First-principles data

- La3CoSn7 (Amm2), (001) surface: DFT-r2SCAN (remark: on the La side of (001), next to La) r2SCAN dissociative adsorption energy of H₂O (adjacent fragments) -2.05 eV
- (116) Ga₂Hf surface (I4₁/amd): DFT-r2SCAN (remark: on (116), next to Hf) r2SCAN dissociative adsorption energy of H₂O (adjacent fragments) -1.78 eV
- Hf2TiN (Immm), (103) surface: DFT-r2SCAN (remark: on (103), O next to Hf, H to Hf and Ti) r2SCAN dissociative adsorption energy of H₂O (adjacent fragments) -3.28 eV
- (010) Mo₂Nb₆Hf surface (C2/m): DFT-r2SCAN (remark: on (010), O next to Hf and Nb, H to Mo and Nb) r2SCAN dissociative adsorption energy of H₂O (adjacent fragments) -2.76 eV
- UZrC2 (R-3m), (10-14) surface: DFT-r2SCAN (remark: on (10−14), O next to U, H to C) r2SCAN dissociative adsorption energy of H₂O (adjacent fragments) -1.65 eV
- BaRu2Ga2B (P4/mmm), (001) surface: DFT-r2SCAN (remark: on (001), O next to Ba and Ga, H to Ga) r2SCAN dissociative adsorption energy of H₂O (adjacent fragments) -1.97 eV
- (101̄4) Ti₂CN surface (R3̄m): DFT-r2SCAN (remark: on (10−14), O next to Ti, H to C) r2SCAN dissociative adsorption energy of H₂O (adjacent fragments) -0.61 eV
- (010) In₂Lu surface (Cmmm): DFT-r2SCAN (remark: on (010), next to Lu) r2SCAN dissociative adsorption energy of H₂O (adjacent fragments) -1.57 eV